## cubic zinc monoselenide, point defect Ir(Zn), at the chemical-potential limit giving the lowest formation energy, Δμ(Ir) = 0 eV, Δμ(Zn) = -1.08 eV (elemental references)
r2SCAN with HSE06 band edges results
remark: not checked against measurements
formation energy with Fermi level at valence band top (charge +2): 1.34 eV
formation energy with Fermi level at valence band top (charge +1): 1.67 eV
formation energy with Fermi level at valence band top (charge 0): 2.47 eV
formation energy with Fermi level at valence band top (charge -1): 4.56 eV
formation energy with Fermi level at valence band top (charge -2): 7.17 eV
formation energy with Fermi level in mid gap: 2.47 eV

## vacant O site near the interface of SiO2 on both polar faces of Al0.25Ga0.75N, Al0.25Ga0.75N(000-1)/a-SiO2, N face, interface 2, 5.8 Å into a-SiO2, site coordinated by 2 Si
DFT (r2SCAN) results
remark: one site in one model; a nearby site is lower; a lower state of another sort isn't counted; not converged with the cell's size; the same calculation in HSE06 missed its lab check
effective correlation energy U (charge +1): 0.05 eV